Computed values

In the lab, SrSe (Fm-3m) shows a smallest direct gap of 4.47 eV (NaCl structure, 2 K, at X). We ran HSE06@PBE on rock-salt SrSe (space group Fm-3m) and found that its computed direct gap Eg,dir is 3.718 eV.
As measured, unstrained SiC (3C, F-43m) has a smallest direct gap of 6.0 eV (298 K). We ran DFT-LDA on 2H-SiC (space group P63mc) (-2.4% uniaxial strain along [0001]) and found that its computed direct gap Eg,dir is 3.799 eV.